{"formula": "ordered AlTe0.5Se0.25S0.25", "sg": "P3m1", "case": "+1.6% biaxial strain parallel to (0001), zero out-of-plane strain", "xc": "r2SCAN+D3(BJ)", "calculated energy band gap [eV]": 1.20}
{"formula": "TiOF", "sg": "R-3m", "xc": "PBEsol", "density of states within about 0.2 eV of the Fermi energy [states/eV per atom]": 0.711, "degree of spin polarisation around EF [%]": 97.44, "largest on-site spin moment [μ_B]": 0.714}